Simulation summary

interstitial hydrogen in amorphous indium gallium zinc oxide (In:Ga:Zn = 3:2:1), mean over sites, EF = Ec, versus ½H2
functional: HSE06 (relaxed in HSE06)
remark: a learned potential made the glass; not checked against measurements; some of its traps are shallow in r2SCAN, and may ionise in a larger cell
formation energy (charge -1): 0.70 eV

H_i in a-InGaZnO4, +1 charge state, OH with O bonded to Ga (2.01 Å) and Zn×2 (2.01/2.10 Å), d(H···O) = 2.33 Å to the next O
functional: DFT (r2SCAN)
remark: a learned potential made the glass; this method's wavenumbers just missed their lab check
harmonic O-H stretch wavenumber: 3650 cm-1
O-H bond length: 0.971 Å
Bader charge of H: 0.59 e

amorphous indium gallium zinc oxide with an atomic ratio of In:Ga:Zn = 1:2:1, O atom (bonded to 3 Ga at 1.82 to 2.09 Å), defect-free quenched configuration #4
functional: HSE06 on r²SCAN geometries
remark: such values missed their lab check; a learned potential made the glass
quadrupole coupling C_Q of ¹⁷O: 5.98 MHz

Al3Zr2 in Fdd2, #43
functional: r²SCAN+rVV10//rev-vdW-DF2
remark: not checked against measurements
harmonic free energy of formation at 200 °C: -0.553 eV/atom
harmonic free energy of formation at 300 °C: -0.547 eV/atom
harmonic free energy of formation at 400 °C: -0.540 eV/atom

SnO2 (P42/mnm) doped on the Sn site at an atomic ratio Nb/(Nb + Sn) = 3.12% (8.6×10²⁰ cm⁻³), neutral dopants on a regular lattice, r2SCAN cell of the dopant-free crystal, SOC off
functional: DFT (r2SCAN)
remark: not checked against measurements; its carriers are neither clearly free nor bound
dopant scattering potential for electrons (rms matrix element times cell volume, between states 0.66 Å⁻¹ apart and 1.28 eV from the band edge): 68 eV Å³

reaction Rh(Me-amd)(CO)2* + O* → Rh(Me-amd)(CO)* + CO2* on Rh(111), Me-amd: N,N'-dimethylacetamidinate
functional: r²SCAN+rVV10//rev-vdW-DF2
remark: this method puts whole depositions too far uphill; the slab's lower magnetic state isn't used
reaction energy (each species adsorbed separately): 0.71 eV

NiAl in Pm-3m, free-standing 1.27 nm diameter [111] nanowire, 54 atoms per repeat, as Al27Ni27, 300 K, current along the wire
functional: PBEsol on rescaled r²SCAN geometries
remark: not checked against measurements
ballistic conductance: 13.2 G₀
ballistic conductance per cross-sectional area: 0.800 ×10¹⁵ S/m²
ratio to the bulk's ballistic conductance per area: 0.738
ratio to the bulk's conductivity (at the same constant relaxation time): 0.493

otherwise H-covered InN(0001), reaction GaH(g) + NH2* → NH(GaH2)* (insertion in a surface bond) at a surface In atom, H on three top atoms in four, a neighbouring In bears H, 1.30 nm² cell
functional: transition-state theory on RPBE//r²SCAN+rVV10
remark: not checked against measurements; a lower path may exist; the surface rearranged as it relaxed
log10 of the rate constant of crossing the barrier in s⁻¹ (from the adsorbed state, 400 °C): -4.5
log10 of the rate constant of crossing the barrier in s⁻¹ (from the adsorbed state, 550 °C): -1.2
log10 of the rate constant of crossing the barrier in s⁻¹ (from the adsorbed state, 700 °C): 1.1

Al3Zr4 in P6/mmm, #191
functional: hybrid DFT (HSE06)
remark: not checked against measurements
product ρλ of resistivity and mean free path (constant mean free path, along a): 26.5 ×10⁻¹⁶ Ω m²
product ρλ of resistivity and mean free path (constant mean free path, along c): 12.5 ×10⁻¹⁶ Ω m²
product ρλ of resistivity and mean free path (constant mean free path, averaged over directions): 19.3 ×10⁻¹⁶ Ω m²

the reaction CH2OH* → CH2* + OH* on Mo(110)
functional: harmonic transition-state theory on r²SCAN+rVV10//rev-vdW-DF2
remark: the same calculation in rev-vdW-DF2 missed its lab check on barriers
log10 of the forward rate constant in s⁻¹ (200 °C): 11.3
log10 of the forward rate constant in s⁻¹ (300 °C): 11.6
log10 of the forward rate constant in s⁻¹ (400 °C): 11.8
log10 of the backward rate constant in s⁻¹ (300 °C, per site at unit coverages): -5.9

AlN in P63mc, #186, 90° Shockley partial on (0001), b = 1/3⟨1-100⟩, ξ ∥ ⟨11-20⟩, gliding on (0001), best core geometry from the search, dipole configuration under periodic boundary conditions, core spacing 14 Å
functional: DFT (r2SCAN)
remark: the same calculation in HSE06 missed its lab check
highest filled level above the bulk valence band (over both cores, with a bulk gap of 4.91 eV): 1.32 eV
lowest empty level above the bulk valence band (over both cores, with a bulk gap of 4.91 eV): 2.45 eV

a-Hf0.5Zr0.5O2/a-SiO2 stack, mean line of the regular Zr atoms inside the amorphous Hf0.5Zr0.5O2 in a stack
functional: PBEsol ΔSCF on HSE06 geometries
remark: one small model of the interface
difference of the Zr 3d binding energy from that of gaseous ZrF4 (the solid's counted from the valence band maximum of amorphous Hf0.5Zr0.5O2, and the gas's from the vacuum level): -10.84 eV

two-atom system of uncharged Li and Ca in free space, spin-polarized (unrestricted), lowest state found
functional: scalar-relativistic PBE0
remark: unlike r2SCAN's
net number of unpaired spins (1.1 Å apart): 1
net number of unpaired spins (1.2 Å apart): 1
net number of unpaired spins (1.3 Å apart): 1
net number of unpaired spins (1.4 Å apart): 1
net number of unpaired spins (1.5 Å apart): 1
net number of unpaired spins (1.6 Å apart): 1

CH3O(a) → CH3(a) + O(a) on IrAl(110)-Al/Ir
functional: optB88-vdW//rev-vdW-DF2
remark: the same calculation in rev-vdW-DF2 missed its lab check
activation barrier from the adsorbed reactant: 1.49 eV

gas-phase dissociation OEt → C2H5 + O, parent molecule: ethoxyl radical
functional: CCSD(T)//ωB97X-D3(BJ)
remark: not checked against measurements; a structure keeps a stray imaginary mode
bond dissociation energy at 0 K: 3.88 eV

monoclinic As2Te3, B-for-As substitution (B_As), 4i lattice site, nearest-neighbour shell of 6 Te atoms, mean separation 2.88 Å
functional: hybrid DFT (HSE06)
remark: this charge state isn't settled
distance from the B atom to its nearest neighbour, Te (charge 0): 2.24 Å
displacement of the B atom from the lattice site (charge 0): 1.09 Å

bare NiSi(010), in the setting Pnma, whose b is the shortest axis, surface Ni atom (bonded to 4 Si, and to Cl of the adsorbate; 0.2 Å above the adsorbate-free surface's top heavy atom) beside intact adsorbed SnCl4, coverage 0.89 per nm²
functional: r²SCAN ΔSCF on r²SCAN+rVV10 geometries
remark: its lab check passed, but had no case like this; the thin slab distorts; the surface is metastable, as it has a lower form; partly dissociated, with a bond stretched by over 18%; at best metastable, as a reacted form is lower
core-level Ni 2p3/2 binding-energy shift (relative to the substrate's own line): -0.82 eV
initial-state part of the Ni 2p3/2 shift (relative to the substrate's own line): -0.80 eV
final-state (screening) part of the Ni 2p3/2 shift (relative to the substrate's own line): -0.02 eV

K_i in amorphous Ga2O3, charge state q = +1, arithmetic mean over cells
functional: DFT (r2SCAN)
remark: not checked against measurements; a learned potential made the glass; a lower path may be missing
barrier to migrate 10 Å from its lowest site: 3.50 eV

amorphous In2O3, In atom (bonded to 5 O; to 6 O without the defect; 2.63 Å from the defect) at an O vacancy holding one H (charge +1; as H on metal; the missing O was bonded to 4 In; nearest metals In at 2.2 Å, In at 2.2 Å, In at 2.4 Å, In at 2.6 Å and In at 3.6 Å)
functional: LAK on r²SCAN geometries
remark: such values missed their lab check, which had only other elements; a learned potential made the glass; includes a lasting rearrangement of the glass
quadrupole coupling C_Q of ¹¹⁵In: 192 MHz

amorphous In-Ga oxide (In:Ga = 1:1), In atom (bonded to 6 O; 2.70 Å from the defect) at interstitial H (charge +1; as a hydroxyl; nearest metals In at 2.7 Å, In at 2.7 Å, In at 2.9 Å, Ga at 2.9 Å and In at 3.0 Å)
functional: DFT (r2SCAN)
remark: such values missed their lab check, which had only other elements; a learned potential made the glass
quadrupole coupling C_Q of ¹¹⁵In: 100 MHz
field-gradient asymmetry η: 0.84

BN in F-43m, #216, stretched along [100], otherwise unconstrained
functional: DFT (r2SCAN)
strain energy (at 1% tensile strain): 1.4 meV/atom
strain energy (at 2.5% tensile strain): 8.7 meV/atom
strain energy (at 5% tensile strain): 34.4 meV/atom
strain energy (at 7.5% tensile strain): 76.8 meV/atom
strain energy (at 10% tensile strain): 135.2 meV/atom
strain energy (at 12.5% tensile strain): 208.7 meV/atom

the gas-phase protolysis SiH3N(CH3)2 + CH3OH → SiH3OCH3 + HN(CH3)2
functional: transition-state theory with Eckart tunneling on ωB97M-V//ωB97X-D3(BJ)
remark: this method missed its lab check on rates
log10 of the rate constant in cm³ molecule⁻¹ s⁻¹ (100 °C, high-pressure limit): -22.2
log10 of the rate constant in cm³ molecule⁻¹ s⁻¹ (200 °C, high-pressure limit): -20.7
log10 of the rate constant in cm³ molecule⁻¹ s⁻¹ (300 °C, high-pressure limit): -19.6
log10 of the rate constant in cm³ molecule⁻¹ s⁻¹ (400 °C, high-pressure limit): -18.9

CH3CHCH(a) → CH3CCH(a) + H(a) on CoSi(100)-Co/Si
functional: rev-vdW-DF2
remark: this method missed its lab check; a much lower path may exist
activation barrier from the adsorbed reactant: 1.35 eV

regular Si-Si bonding site near the interface of Si(001) with Si4O5N2, 1.0 Å into the Si from interface 1, total charge 0, reaction: Si-Si + H2 → Si-H + H-Si
functional: HISS
remark: one path at one site in one model; not checked against measurements
energy of the initial state relative to the neutral site alone and H2 in the gas: -0.01 eV
energy of the transition state relative to the neutral site alone and H2 in the gas: 2.33 eV
energy of the final state relative to the neutral site alone and H2 in the gas: 0.40 eV